Computed values

| compound | space group | case | functional | remark | adsorption energy per Cl atom relative to ½ Cl₂ (negative = bound, no ZPE) [eV] |
|---|---|---|---|---|---|
| tantalum phosphide | I4₁md, no. 109 | freestanding (001) thin film (t = 1.14 nm), asymmetric slab of 8 atomic layers, ordered Cl adlayer (9 atoms/nm²) on the Ta-terminated top surface | RPBE on rescaled r2SCAN geometries | not checked against measurements | -3.07 |
| ruthenium metal | P6₃/mmc, no. 194 | freestanding (112̄0) thin film (t = 0.68 nm), slab of 5 atomic layers, ordered Cl adlayer (5 atoms/nm²) on the top surface | RPBE on rescaled r2SCAN geometries | not checked against measurements | -2.16 |